First-principles data

With PBEsol, we obtain for PtPd2Ag6 (C2/m) an electronic DOS in a window of about ±0.4 eV centered on the Fermi energy of 0.330 states/eV per atom.
Calculations on Ag-site Cu in AgC4N3 (Ima2, No. 46) (1/4 substitution) with rVV10 yield a substitution energy E_sub of -0.6 eV.
With HSE06, we obtain for Mg-site Sb in magnesium boride MgB4 (Pnma, No. 62) (12.5% Sb doping) a calculated E_gap (HOMO-LUMO) of 0.000 eV.
With PBEsol, we obtain for La5As4Bi (I4/mmm, No. 139) an electronic DOS in a window of about ±0.2 eV centered on the Fermi energy of 0.104 states/eV per atom, a modulus of rigidity (Hill average) of 38.33 GPa, a Young's modulus (Voigt–Reuss–Hill average) of 96.36 GPa, an elastic stiffness c11 of 114.0 GPa, an elastic stiffness c12 of 63.95 GPa and an elastic stiffness c13 of 19.47 GPa.
Calculations on Pt-site Ni (site 3 of 4) in HfPt9Zn2 intermetallic (P4/mmm, No. 123) (1/18 substitution) with PET-OMat-S (machine-learned potential) yield a substitution energy E_sub of 0.2 eV.
Calculations on an isolated sheet of Bi2In3SbTe9 (Cm, No. 8) (number of layers: 2) with r2SCAN+SOC (remark: doubtful) yield a conduction band minimum below the vacuum level of 4.9 eV.
With PBEsol+SOC, we obtain for the gadolinium oxide GdO2 (C2/m, No. 12) a calculated largest gap near E_F of 2.538 eV and a calculated E_gap (HOMO-LUMO) of 2.538 eV.
With HSEsol, we obtain for NiCu intermetallic (Pnma, No. 62) a calculated E_g of 0.0 eV.